Calculated properties

1. Ni2In-type MnNiGe, -1.5% axial strain in the [1-100] direction: PBE DOS near E<sub>F</sub> (about ±0.2 eV) 0.704 states/eV per atom, DOS spin polarization near E<sub>F</sub> -18.05 %, highest spin moment of any atom 2.875 μ_B, total energy per atom referenced to zero strain 2.023 meV atom⁻¹, uniaxial stress (+ tensile, − compressive) -3.125 GPa
2. Pd<sub>3</sub>Au<sub>5</sub> (I4/mmm): PET-OMat-S (machine-learned potential) (remark: without LO-TO splitting) top zone-centre optical mode 174 1/cm
3. Cu<sub>3</sub>S<sub>2</sub>Se (P-6m2), +1.2% axial strain in the [0001] direction: PBEsol lattice parameter a 3.784 Å, unit-cell parameter c 16.75 Å, calculated density 5.334 g/cm³, mean nearest-neighbour distance 2.242 Å, minimum first-shell distance around S 2.185 Å, maximum first-shell bond length around sulfur 2.330 Å
4. RuCoSi2 (P4/mmm), at 9 GPa: PBEsol DOS near E<sub>F</sub> (about ±0.2 eV) 0.438 states/eV per atom
5. alpha-Ti<sub>3</sub>AlC<sub>2</sub>: PBE DOS near E<sub>F</sub> (about ±0.4 eV) 0.315 states/eV per atom
6. Mn<sub>2</sub>FeTe<sub>3</sub> (R-3c), (0001) biaxial strain, ε = +3%: PET-OMat-S (machine-learned potential) cell volume per atom 23 Å³/atom
7. NbSiC<sub>2</sub> (P3m1): MACE-MPA-0 (machine-learned potential) elastic modulus C<sub>44</sub> 41.78 GPa
8. ScTaO<sub>4</sub> (I4<sub>1</sub>md): PET-OMat-S (machine-learned potential) (remark: without LO-TO splitting) top zone-centre optical mode 812 1/cm